Simulation summary

Task: estimate the PET-OMAD-S (machine-learned potential) result for Hg2Al7InSb8Te2 in Pm.
Answer: volume 31 Å³/atom

Q: What does r2SCAN+D3(BJ) give for a neutral missing Hf atom (site 1 of 2) in Hf2SnS4Se2 in Cm (27-atom simulation cell)?
A: The mean outward shift of the defect site's first shell of neighbours is -0.151 Å and the largest shift of a host atom is 0.850 Å.

Task: estimate the HSE06 result for HgZn3S4 in Pm.
Answer: theoretical widest gap near the Fermi level 2.182 eV and theoretical gap between filled and empty levels 2.182 eV

Q: What does HSE06 give for a (100) slab of RbCaF3 (rubidium calcium fluoride) in P4/mbm (12.5 Å thick film)?
A: The surface energy is 0.5 J/m2.

Q: What does PBEsol give for ScSnO2 (scandium tin oxide) in R-3m?
A: The bulk modulus is 126 GPa.

Task: estimate the LDA result for a sheet of H2CoO2 in P-3m1 (2 layers).
Answer: work function 1.9 eV

Q: What does SevenNet-0 (machine-learned potential) give for WMoRu5Ir intermetallic in Amm2?
A: The volume is 14 Å³/atom.

Task: estimate the AM05 result for TaO in Pm-3m.
Answer: density of states within about 0.2 eV of the Fermi level 0.305 states/eV per atom

Task: estimate the HSE12s result for H substituting for O (site 1 of 3) in K2S2O5 in P21/m (1 in 20).
Answer: theoretical widest gap near the Fermi level 2.974 eV, theoretical gap between filled and empty levels 2.974 eV, net spin moment of the cell 1 μB and largest spin moment on one atom 0.168 μB

Q: What does HSE06 give for a (001) slab of BaMgO2 (barium magnesium oxide) in Pnma (6.0 Å thick film)?
A: The ionization energy is 5.7 eV.

Task: estimate the r2SCAN-L result for Sc3O in R-3c.
Answer: density of states within about 0.2 eV of the Fermi level 1.111 states/eV per atom

Q: What does MACE-MPA-0 (machine-learned potential) give for a Zr-on-Y substitution in YPdZn4 intermetallic in F-43m (1 out of 4)?
A: The substitution energy is 0.7 eV.

Task: estimate the HISS result for a (010) slab of ordered Hg0.5Zn0.5Se in Cm (10.3 Å thick film).
Answer: theoretical band gap 2.0 eV

Q: What does PET-OMAD-S (machine-learned potential) give for Ca4GeTe4Se in I4?
A: The elastic constant C44 is 15.44 GPa, the highest zone-centre vibration of the computed cell is 186.3 cm⁻¹, the energy of mixing from Ca4GeSe5 and Ca4GeTe5 in the I4 structure is 11.22 meV/atom, the Poisson's ratio (Hill average) is 0.244, the longitudinal speed of sound in a polycrystal is 3.955 km/s and the transverse speed of sound in a polycrystal is 2.302 km/s.

Q: What does r2SCAN give for Mn5Ge (manganese germanide) in Cmmm (remark: doubtful)?
A: The net magnetic moment is 0.6 μB/atom.

Q: What does HSE06 give for a neutral Ca-on-Zn antisite (8-fold site) in Ca2Au3Zn6 intermetallic in P31m (33-atom supercell, referenced to the pure elements) (remark: doubtful: it includes the strain energy of another functional's geometry)?
A: The formation energy is 1.0 eV.

Task: estimate the MACE-MPA-0 (machine-learned potential) result for TiCo6Al5 intermetallic in Cmmm.
Answer: bulk modulus 190 GPa

Q: What does PBEsol give for a neutral missing Li atom in LiRuBi2O6 (lithium ruthenium bismuth oxide) in P21/c (40-atom simulation cell) (remark: not the ground state; doubtful: the moment doesn't fit the electron count, so bands are partly filled on this k-mesh)?
A: The density of states within about 0.4 eV of the Fermi level is 0.399 states/eV per atom, the spin polarisation near the Fermi level is -3.41 %, the net spin moment of the cell is 8.205 μB and the largest spin moment on one atom is 1.100 μB.

Q: What does HSE06 give for Sr2Zn6Ga3 intermetallic in P-62m (remark: doubtful: it includes the strain energy of another functional's geometry)?
A: The formation energy is -0.3 eV/atom.

Task: estimate the PBEsol result for MgPb3S4 (magnesium lead sulfide) in R-3m.
Answer: volume 24 Å³/atom

Task: estimate the r2SCAN result for a neutral La-on-Pd antisite in La2PdAs2 (lanthanum palladium arsenide) in P63/mmc (30-atom simulation cell).
Answer: density of states within about 0.4 eV of the Fermi level 0.326 states/eV per atom

Q: What does HSE12s give for the (11-20) surface of La4InGa3 in R-3m (5.3 Å film) (remark: doubtful: the cells may differ in a second way, such as a distortion that only some of them made, so their differences needn't come from the stated change)?
A: The density of states within about 0.2 eV of the Fermi level is 0.754 states/eV per atom.

Task: estimate the PBEsol result for RbK2Cl3 (rubidium potassium chloride) in Immm.
Answer: volume 32 Å³/atom

Task: estimate the PET-OMat-S (machine-learned potential) result for the (110) surface of Pb2SSe in P4/nmm (12.3 Å film).
Answer: surface energy 0.1 J/m2